Computed values

Formula & Space group & Case & Functional & Remark & Formation enthalpy [eV] \\
\hline
Ca2Ir2GaSi & P4mm, tetragonal & neutral interstitial hydrogen atom, 24-atom cell, from the pure elements & r2SCAN & - & -0.42 \\
Zr5N5O2 & C2/m, monoclinic & neutral nitrogen vacancy defect (5-fold site), 36-atom cell, from the pure elements & WC & doubtful: it includes the strain energy of another functional's geometry & 3.86 \\
ordered Sn0.4375Ge0.5625 & P3m1, trigonal & neutral tin vacancy defect (site 7 of 7), 48-atom cell, Ge-rich & HSE06 & doubtful: it includes the strain energy of another functional's geometry & 2.55 \\
YPt3P & I4mm, tetragonal & neutral yttrium on the platinum site (12-fold site), 25-atom cell, from the pure elements & PET-OMAD-S (machine-learned potential) & - & -0.04 \\
Cd2Zn5S7 & R3m, rhombohedral & neutral zinc vacancy defect (site 1 of 5), 42-atom cell, from the pure elements & PET-OMat-S (machine-learned potential) & - & 3.66 \\
La4Cu3Bi8 & P-4m2, tetragonal & neutral copper vacancy defect (site 2 of 3), 30-atom cell, from the pure elements & PET-OMAD-S (machine-learned potential) & - & -0.03 \\
NbCo2Al3 & P4/mmm, tetragonal & neutral niobium on the aluminum site (8-fold site), 24-atom cell, from the pure elements & MACE-MPA-0 (machine-learned potential) & - & 1.14 \\
Ga6PAs4Sb & Cm, monoclinic & neutral gallium interstitial, 36-atom cell, from the pure elements & TM & doubtful: it includes the strain energy of another functional's geometry & 1.78 \\
MgIn2Se4 (magnesium indium selenide) & P-42m, tetragonal & neutral interstitial copper atom, 28-atom cell, from the pure elements & LDA & doubtful: it includes the strain energy of another functional's geometry & 0.79 \\
CdSn3O4 & P21/m, monoclinic & neutral oxygen vacancy defect (site 4 of 4), 32-atom cell, from the pure elements & LDA & doubtful: it includes the strain energy of another functional's geometry & 3.94 \\
W3CoB3 & Cmcm, orthorhombic & neutral boron vacancy defect (9-fold site), 42-atom cell, from the pure elements & r2SCAN+rVV10 & - & 1.51 \\
Ta8Mo & I4/mmm, tetragonal & neutral interstitial hydrogen atom, 27-atom cell, from the pure elements & PET-OMAD-S (machine-learned potential) & - & -0.55 \\
NaSr2Ta3O9 & P-3m1 & neutral Ta vacancy (site 1 of 2), 30-atom cell, from the pure elements & r2SCAN & - & 5.43 \\
ordered PbS0.5Te0.5 & R-3m, rhombohedral & neutral lead on the tellurium site, 32-atom cell, from the pure elements & LAK & doubtful: it includes the strain energy of another functional's geometry & 2.33 \\
Ta3V8Au & P3m1 & neutral Ta vacancy (next to 4 Ta and 12 V), 36-atom cell, from the pure elements & PET-OMAD-S (machine-learned potential) & - & 4.90 \\
BaPdCu5P2 & P4/mmm, tetragonal & neutral phosphorus vacancy defect, 36-atom cell, from the pure elements & r2SCAN & - & 2.18 \\
Ca5P3H & P63/mcm & neutral Ca vacancy (14-fold site), 36-atom cell, from the pure elements & HSE06 & doubtful: it includes the strain energy of another functional's geometry & 3.83 \\
LiRaAgAs2 & I-4m2, tetragonal & neutral radium vacancy defect, 25-atom cell, from the pure elements & HSE06 & doubtful: it includes the strain energy of another functional's geometry & 3.43 \\
La2Sc2Ge2N & I4/mmm, tetragonal & neutral germanium on the scandium site, 35-atom cell, from the pure elements & PBEsol & - & 2.98 \\
Na2Li2HfO4 & C2/m, monoclinic & neutral sodium vacancy defect, 27-atom cell, from the pure elements & vdW-DF-cx & doubtful: it includes the strain energy of another functional's geometry & 3.89 \\
TiW6 & R-3m, rhombohedral & neutral tungsten on the titanium site, 28-atom cell, Ti-rich & r2SCAN & doubtful & 0.44 \\
LaAg6Al6 & C2/m, monoclinic & neutral interstitial boron atom, 26-atom cell, from the pure elements & r2SCAN-L & doubtful: it includes the strain energy of another functional's geometry & 1.64 \\
Cu2Ti3O8 & C2/m & neutral Li interstitial, 26-atom cell, from the pure elements & GAM & not the ground state; doubtful: it includes the strain energy of another functional's geometry & -2.95 \\
MgRh2Ga4 & P42/mnm & neutral Mg-on-Rh antisite, 28-atom cell, from the pure elements & LDA & doubtful: it includes the strain energy of another functional's geometry & 1.62 \\